MnAlO3 (P-1), neutral O vacancy (site 3 of 3), 30-atom cell by PBE => average displacement of first-nearest-neighbor atoms away from the defect site 0.067 Å, max. displacement of host atoms 0.191 Å
In1 O3 Sc1 (R32, rhombohedral), neutral V_In center, 40-atom cell by PBE => average displacement of first-nearest-neighbor atoms away from the defect site 0.212 Å, max. displacement of host atoms 0.287 Å